First-principles data

[HSE06 on r²SCAN geometries] amorphous phase of In-Ga-Zn-O with 1:2:1 cation stoichiometry, O atom (bonded to 1 In, 1 Ga and 2 Zn at 1.94 to 2.35 Å), pristine structure from quench run 1 (remark: such values missed their lab check; a learned potential made the glass): ¹⁷O C_Q = -2.65 MHz
[RPBE] GaN (P63mc), wurtzite structure, in shear on (10-10) along [-12-10], other stresses relaxed (remark: not checked against measurements): critical engineering shear strain at the stress peak = 28 %
[DD-RSH-CAM] ScAl7N8 (Cm), La on Al's site, an ordered alloy, on the 2a site with 4 N neighbours at a mean 1.91 Å: ZPL of the conduction-band-to-defect transition (initial charge state +1) = 4.90 eV, reorganisation energy λ for electron capture by a centre of charge +1 = 0.77 eV, mean phonon energy E_ph for capture of an electron by the +1 charge state = 72 meV, S (Huang–Rhys, lower bound) for e⁻ capture at q = +1 = 10.7, classical CC-diagram barrier to nonradiative electron trapping by a defect of charge +1 = 5.51 eV, emission peak energy for radiative electron capture in charge state +1 = 4.13 eV
[r²SCAN+rVV10//rev-vdW-DF2] reaction 1/2 [NiCl2]2(g) + 5/6 Si3H8(g) → NiSi2(s) + 1/2 SiCl4(g) + 10/3 H2(g) (remark: this method missed its lab check, putting depositions too far uphill): ZPE-uncorrected reaction energy (electronic energies only) = -3.77 eV, Δ_rG at 200 °C, p_i = 1 bar for every gas = -4.76 eV, Δ_rG at 300 °C, p_i = 1 bar for every gas = -4.94 eV, Δ_rG at 400 °C, p_i = 1 bar for every gas = -5.12 eV